DFT results

With PBE, we obtain for SbInS₂ (P6̄m2, hexagonal) a ΔHf of -0.04 eV per atom. Calculations on ZrNbSi₂ (Pmmm, orthorhombic) with PET-OMat-S (machine-learned potential) yield a ΔHf of -0.43 eV per atom. With PBEsol, we obtain for MoPd₂Co₃Si₃ (Amm2, orthorhombic) a ΔHf of -0.50 eV per atom. Calculations on Hf₃ZrTa₂N₆ (C2, monoclinic) with PBE yield a ΔHf of -1.49 eV per atom. Calculations on Al₄C₂Si (R3m, rhombohedral) with SCAN (remark: doubtful: it includes the strain energy of another functional's geometry) yield a ΔHf of 0.14 eV per atom. Calculations on GeSi₇ (P4̄3m, cubic) with rSCAN (remark: doubtful: it includes the strain energy of another functional's geometry) yield a ΔHf of 0.01 eV per atom. Calculations on GeSiCSn (Pmm2, orthorhombic) with PBE yield a ΔHf of 0.43 eV per atom. With PET-OMAD-S (machine-learned potential), we obtain for SiGe5P8 (Pm) a ΔHf of 0.19 eV per atom. With SevenNet-l3i5 (machine-learned potential), we obtain for CdI2-type VTe₂ (remark: doubtful: it includes the strain energy of another functional's geometry) a ΔHf of -0.31 eV per atom. With revPBE, we obtain for NaLaZr₂O₆ (Fm3̄m, cubic) (remark: doubtful: it includes the strain energy of another functional's geometry) a ΔHf of -2.88 eV per atom. With PET-MAD-S 1.6 (machine-learned potential), we obtain for BeReN₂ (P6₃/mmc, hexagonal) a ΔHf of -0.24 eV per atom. Calculations on ZrWSe4 (P4/mmm) with PBEsol yield a ΔHf of -0.38 eV per atom.